Computed values

Formula  Case  Theory  Remark  Result
clean Cu₂O(111)  surface Cu atom (bonded to O; 1.1 Å below the adsorbate-free surface's top heavy atom; one of 4 alike) beside reacted SiHMe3 (split into C3H9Si (on O) and OH (with O from the slab, with no bond to the surface)), at a coverage of 0.81/nm²  r²SCAN ΔSCF on r²SCAN+rVV10 geometries  its lab check passed, but had no case like this; another termination may be more stable; the surface is metastable, as it has a lower form; includes a rearrangement of the slab; its calibration, in a metal, may not carry over; other products may be lower; less sure for a transition metal in a compound  BE(Cu 2p3/2) relative to E_vac of the surface prior to adsorption (single-line experimental calibration) 937.59 eV
adsorbate-free Cu (100) facet  surface Cu atom (bonded to 8 Cu, and to N of the adsorbate; 0.1 Å above the adsorbate-free surface's top heavy atom; one of 2 alike) beside intact adsorbed NH2, at a coverage of 0.99/nm²  r²SCAN ΔSCF on r²SCAN+rVV10 geometries  -  BE(Cu 2p3/2) relative to the Fermi edge with single-line experimental calibration 932.38 eV; Cu 2p3/2 CLS relative to the substrate component -0.43 eV; initial-state term of ΔE_B(Cu 2p3/2) relative to the substrate line -0.34 eV; final-state contribution to the Cu 2p3/2 core-level shift relative to the substrate peak -0.09 eV
α-cristobalite SiO2(101) with 4.9 single silanols per nm²  Cu atom (in CHCuO2; bonded to 2 O and C, and to 2 O of the surface) of the adsorbed product of the step O-Cu(hfac)* + HCOOH → O-Cu(O2CH)* + Hhfac (earlier: Cu(hfac)2 binds at O-H and loses hfac as Hhfac), coverage 0.61 per nm²  HSE06 ΔSCF on r²SCAN+rVV10 geometries  its lab check passed, but had no case like this; its calibration, in a metal, may not carry over; the product may have lower forms; less sure, as electrons probably drifted into a level that the hole pulls down; about the mean of a spin-split line; less sure for a transition metal in a compound  BE(Cu 2p3/2) relative to E_vac of the surface prior to adsorption (single-line experimental calibration) 940.70 eV